Simulation summary

Compound	System	Functional	Remark	Transition level below conduction band (+1/-1) [eV]
Cl on O's site in amorphous In-Ga-Zn oxide (In:Ga:Zn = 2:1:1)	at an O site originally bonded to In at 2.10 Å, In at 2.17 Å, In at 2.19 Å, In at 2.38 Å	HSE06 (relaxed in HSE06)	a learned potential made the glass; not checked against measurements; one site in one model	-0.11